Computed values

Formula	Symmetry	Method	Single-crystal elastic constant C11 [GPa]	Single-crystal elastic constant C12 [GPa]	Single-crystal elastic constant C13 [GPa]	Single-crystal elastic constant C33 [GPa]	Single-crystal elastic constant C44 [GPa]
AlB3N2As2	R3m	PET-OMat-S (machine-learned potential)	144.2	261.3	57.98	408.5	104.0